First-principles data

We ran transition-state theory on ωB97M-V//r²SCAN+rVV10 on the reaction O-H* + BuCN → O-(BuCN·H)* (BuCN = pentanenitrile) on methylated a-SiO<sub>2</sub> slab modeling SiOCH, bearing 2.8 Si-CH<sub>3</sub> groups and 1.4 OH groups per nm² (1.45 nm² cell, gas at 10 Pa) (remark: r2SCAN+rVV10 missed its lab check on sticking probabilities; one patch of a glass that a learned potential made; the product can fall back, so it assumes a further step that takes 1 s; the slab may have a lower form) and found that its log₁₀ of the net reaction rate per surface site (s⁻¹) at 150 °C, side reactions ignored is -17.8, its log₁₀ of the net reaction rate per surface site (s⁻¹) at 250 °C, side reactions ignored is -14.6, its log₁₀ of the net reaction rate per surface site (s⁻¹) at 350 °C, side reactions ignored is -12.4 and its log₁₀ of the net reaction rate per surface site (s⁻¹) at 450 °C, side reactions ignored is -11.4. We ran transition-state theory on optB88-vdW//r²SCAN+rVV10 on the reaction HfCp(NMe2)3 → Hf(C5H5)(NMe2)2* + NMe2* (HfCp(NMe2)3 = (cyclopentadienyl)tris(dimethylamido)hafnium) at a full inhibitor layer of 1-hexyne (bound by BuCCH → C6H9* + ½ H2; 6.3 per nm²) on clean Ru(0001) surface (1.57 nm² cell, gas at 10 Pa) (remark: not checked against measurements; a surface atom is drawn up, over an unknown barrier; from a constrained structure, not a true saddle; the final products' energy is unknown; with estimated vibrations) and found that its log₁₀ of the net reaction rate per surface site (s⁻¹) at 150 °C, side reactions ignored is -108.1, its log₁₀ of the net reaction rate per surface site (s⁻¹) at 250 °C, side reactions ignored is -88.8 and its log₁₀ of the net reaction rate per surface site (s⁻¹) at 350 °C, side reactions ignored is -75.6. When the reaction [C5H9O2]* + MoCl5 → Cl* + [C5H9O2]MoCl4 at a full inhibitor layer of pivalic acid (bound by tBuCOOH + NH2* → C5H9O2* + NH3; 3.4 per nm²), less one molecule per cell, on amorphous Si3N4 with 4.3 NH2 and 4.3 NH per nm² (1.16 nm² cell, gas at 10 Pa) is calculated with transition-state theory on optB88-vdW//r²SCAN+rVV10 (remark: not checked against measurements; its edge-sharing tetrahedra may be unusually reactive; one patch of a glass that a learned potential made; the slab has a lower form; with estimated vibrations), the log₁₀ of the net reaction rate per surface site (s⁻¹) at 250 °C, side reactions ignored is -17.4, the log₁₀ of the net reaction rate per surface site (s⁻¹) at 400 °C, side reactions ignored is -14.0 and the log₁₀ of the net reaction rate per surface site (s⁻¹) at 550 °C, side reactions ignored is -11.8. We ran transition-state theory on HSE06-D3(BJ)//r²SCAN+rVV10 on the reaction [CH3S]* + Mo(CO)6 → [CH3S]Mo(CO)5* + CO at a full inhibitor layer of methanethiol (bound by MeSH + OH* → CH3S* + H2O; 4.5 per nm²) on a-Al<sub>2</sub>O<sub>3</sub> with an OH site density of 7.2 sites/nm² (1.11 nm² cell, gas at 10 Pa) (remark: not checked against measurements; one patch of a glass that a learned potential made; the slab has a lower form; with estimated vibrations) and found that its log₁₀ of the net reaction rate per surface site (s⁻¹) at 150 °C, side reactions ignored is -6.5, its log₁₀ of the net reaction rate per surface site (s⁻¹) at 250 °C, side reactions ignored is -5.2 and its log₁₀ of the net reaction rate per surface site (s⁻¹) at 350 °C, side reactions ignored is -4.3. When the reaction O-H* + APTES → O-Si(OEt)2(C3H8N)* + EtOH (APTES = (3-aminopropyl)triethoxysilane) on a-HfO<sub>2</sub> with an OH site density of 6.7 sites/nm² (1.19 nm² cell, gas at 10 Pa) is calculated with transition-state theory on r²SCAN+rVV10 (remark: this method missed its lab check on sticking probabilities; one patch of a glass that a learned potential made; with estimated vibrations), the log₁₀ of the net reaction rate per surface site (s⁻¹) at 150 °C, side reactions ignored is 1.3, the log₁₀ of the net reaction rate per surface site (s⁻¹) at 250 °C, side reactions ignored is 3.3, the log₁₀ of the net reaction rate per surface site (s⁻¹) at 350 °C, side reactions ignored is 3.4 and the log₁₀ of the net reaction rate per surface site (s⁻¹) at 450 °C, side reactions ignored is 2.3. We ran transition-state theory on optB88-vdW//r²SCAN+rVV10 on the reaction Mo(CO)6 → Mo(CO)5* + CO* at a full inhibitor layer of N,N-dimethylaniline (bound by PhNMe2 → C8H10N* + ½ H2; 2.0 per nm²), less one molecule per cell, on clean W(110) surface (1.48 nm² cell, gas at 10 Pa) (remark: not checked against measurements; from a constrained structure, not a true saddle; other bonds change too; the product can fall back, so it assumes a further step that takes 1 s; with estimated vibrations) and found that its log₁₀ of the net reaction rate per surface site (s⁻¹) at 150 °C, side reactions ignored is 1.2, its log₁₀ of the net reaction rate per surface site (s⁻¹) at 250 °C, side reactions ignored is 0.9 and its log₁₀ of the net reaction rate per surface site (s⁻¹) at 350 °C, side reactions ignored is 0.8. When the reaction MoOF4 → MoF4* + O* at a full inhibitor layer of butanethiol (bound by BuSH → C4H9S* + ½ H2; 5.9 per nm²), less one molecule per cell, on clean Mo(110) surface (1.54 nm² cell, gas at 10 Pa) is calculated with transition-state theory on rev-vdW-DF2//r²SCAN+rVV10 (remark: not checked against measurements; from a constrained structure, not a true saddle; the adsorbed precursor is ionized, so this holds only at about one per cell; the inhibitors move aside, over an unknown barrier; the rate leaves out the wait in a deeper state, so may be far too fast; the top may be a constrained point on the way into the layer; with estimated vibrations), the log₁₀ of the net reaction rate per surface site (s⁻¹) at 250 °C, side reactions ignored is 4.2, the log₁₀ of the net reaction rate per surface site (s⁻¹) at 400 °C, side reactions ignored is 4.2 and the log₁₀ of the net reaction rate per surface site (s⁻¹) at 550 °C, side reactions ignored is 3.6. We ran transition-state theory on optB88-vdW//r²SCAN+rVV10 on the reaction C3H7Cl2Si* → C3H7* + Cl2Si* at a full inhibitor layer of trichloro(propyl)silane (bound by Si(nPr)Cl3 → SiC3H7Cl2* + Cl*; 2.0 per nm²) on bare Cu(111) (1.48 nm² cell) (remark: r2SCAN+rVV10 missed its lab check on layers' densities and losses; an unconfirmed saddle; the product can fall back, so it assumes a further step that takes 1 s; the products may lie far above their lowest places; with estimated vibrations) and found that its log₁₀ of the net reaction rate per surface site (s⁻¹) at 150 °C, side reactions ignored is -18.1, its log₁₀ of the net reaction rate per surface site (s⁻¹) at 250 °C, side reactions ignored is -14.6, its log₁₀ of the net reaction rate per surface site (s⁻¹) at 350 °C, side reactions ignored is -12.3 and its log₁₀ of the net reaction rate per surface site (s⁻¹) at 450 °C, side reactions ignored is -10.6.